Calculated properties

HSE12+SOC gives Ir1 Ni1 Y2(1 0 0) (No. 11) (15.6 Å slab) a mean density of states in a window of roughly ±0.2 eV centred on E_F of 0.389 states/eV per atom.

BEEF-vdW gives a sheet of S8 Ta1 Zr3 (No. 166) (number of layers: 2) a work function φ of 5.57 eV.